DFT results

Within HSE, a Sc–vacancy defect pair (ScHf–VO) in monoclinic hafnia (space group P2$_1$/c, no. 14) (O site in a shell of 3 Hf, mean radius 2.08 Å, charge states +1 and 0 with net moments of 0 μB and 1 μB respectively, the 0 state being metastable) (remark: such values missed their lab check) is found to have a structural relaxation energy of the q = +1 state from the atomic positions of the q = 0 state of 1.29 eV, a Huang–Rhys factor in charge state +1, starting from the geometry of charge state 0 of 40, a ħω_eff, charge state q = +1, along the +1/0 configuration coordinate of 28 meV, a structural relaxation energy of the q = 0 state from the atomic positions of the q = +1 state of 1.26 eV, a Huang–Rhys factor in charge state 0, starting from the geometry of charge state +1 of 37 and a ħω_eff, charge state q = 0, along the +1/0 configuration coordinate of 29 meV.

Within r²SCAN, Nb on the In site (NbIn) in cubic indium phosphide (space group F$\bar{4}$3m, no. 216) (total magnetization (μB): 0 for q = +2, 1 for q = +1) (remark: such values missed their lab check) is found to have a structural relaxation energy of the q = +2 state from the atomic positions of the q = +1 state of 0.13 eV, a Huang–Rhys factor in charge state +2, starting from the geometry of charge state +1 of 5.5, a ħω_eff, charge state q = +2, along the +2/+1 configuration coordinate of 22 meV, a structural relaxation energy of the q = +1 state from the atomic positions of the q = +2 state of 0.13 eV, a Huang–Rhys factor in charge state +1, starting from the geometry of charge state +2 of 5.5 and a ħω_eff, charge state q = +1, along the +2/+1 configuration coordinate of 22 meV.

Within r²SCAN, a F–vacancy defect pair (FO–VO) in sapphire (aluminum oxide) (overall spin moment 0 μB when the defect charge is +1, 1 μB when it is 0, metastable arrangement when it is +1) (remark: from an extrapolated curve; such values missed their lab check) is found to have a structural relaxation energy of the q = 0 state from the atomic positions of the q = +1 state of 1.74 eV and a Huang–Rhys factor in charge state 0, starting from the geometry of charge state +1 of 36.

Sn on Y's site in cubic Y2O3 (space group Ia-3) (on the Y site with 6 O neighbours at a mean 2.28 Å, net spin 0 μB at charge -1 and 1 μB at charge -2) was studied in HSE (remark: one charge is never the lowest (negative U); from an extrapolated curve; such values missed their lab check), where its structural relaxation energy of the q = -2 state from the atomic positions of the q = -1 state equals 1.19 eV and its Huang–Rhys factor in charge state -2, starting from the geometry of charge state -1 equals 56.

C on the O site (CO) in hexagonal lanthana (overall spin moment 0 μB when the defect charge is +4, 1 μB when it is +3, metastable arrangement when it is +3) was studied in HISS (remark: it has rearranged away from the named sites; one charge is never the lowest (negative U); such values missed their lab check), where its structural relaxation energy of the q = +4 state from the atomic positions of the q = +3 state equals 1.65 eV, its Huang–Rhys factor in charge state +4, starting from the geometry of charge state +3 equals 50, its ħω_eff, charge state q = +4, along the +4/+3 configuration coordinate equals 30 meV, its structural relaxation energy of the q = +3 state from the atomic positions of the q = +4 state equals 1.33 eV, its Huang–Rhys factor in charge state +3, starting from the geometry of charge state +4 equals 39 and its ħω_eff, charge state q = +3, along the +4/+3 configuration coordinate equals 30 meV.

C on the B site (CB) in c-boron nitride (total magnetization (μB): 1 for q = 0, 0 for q = -1) was studied in HISS (remark: one charge is never the lowest (negative U); such values missed their lab check), where its structural relaxation energy of the q = 0 state from the atomic positions of the q = -1 state equals 3.52 eV, its Huang–Rhys factor in charge state 0, starting from the geometry of charge state -1 equals 32, its ħω_eff, charge state q = 0, along the 0/-1 configuration coordinate equals 108 meV, its structural relaxation energy of the q = -1 state from the atomic positions of the q = 0 state equals 1.38 eV, its Huang–Rhys factor in charge state -1, starting from the geometry of charge state 0 equals 12 and its ħω_eff, charge state q = -1, along the 0/-1 configuration coordinate equals 108 meV.

Cu on the Ga site (CuGa) in zincblende gallium antimonide (total magnetization (μB): 1 for q = -1, 0 for q = -2) was studied in DD-r2SCAN (remark: depends on the cell's size; such values missed their lab check), where its structural relaxation energy of the q = -1 state from the atomic positions of the q = -2 state equals 0.03 eV, its Huang–Rhys factor in charge state -1, starting from the geometry of charge state -2 equals 2.4, its ħω_eff, charge state q = -1, along the -1/-2 configuration coordinate equals 11 meV, its structural relaxation energy of the q = -2 state from the atomic positions of the q = -1 state equals 0.03 eV, its Huang–Rhys factor in charge state -2, starting from the geometry of charge state -1 equals 2.5 and its ħω_eff, charge state q = -2, along the -1/-2 configuration coordinate equals 12 meV.

Within r²SCAN, Au at a substitutional site (AuC) in cubic diamond (carbon) (total magnetization (μB): 3 for q = 0, 2 for q = -1) (remark: such values missed their lab check) is found to have a structural relaxation energy of the q = 0 state from the atomic positions of the q = -1 state of 0.18 eV, a Huang–Rhys factor in charge state 0, starting from the geometry of charge state -1 of 6.2, a ħω_eff, charge state q = 0, along the 0/-1 configuration coordinate of 30 meV, a structural relaxation energy of the q = -1 state from the atomic positions of the q = 0 state of 0.14 eV, a Huang–Rhys factor in charge state -1, starting from the geometry of charge state 0 of 5.1 and a ħω_eff, charge state q = -1, along the 0/-1 configuration coordinate of 28 meV.